crystal & system & theory & remark & adsorbate binding energy E_b (more negative = stronger binding) [eV] \\
\hline
adsorbed HBr on Si(111):H with every surface Si site bearing one H & intact molecule, surface coverage 0.87 nm^-2 & RPA+rSE@PBEsol//r2SCAN+rVV10 & not checked against measurements & -0.12 \\
SiMe3(NEt2) adsorbed on amorphous SiO2 with 2.1 OSiMe3 and 2.1 OH per nm² & intact molecule, surface coverage 0.69 nm^-2 & RPBE-D3//r2SCAN+rVV10 & not checked against measurements; one small patch, and a learned potential made the glass; the surface is metastable, as it has a lower form & -0.70 \\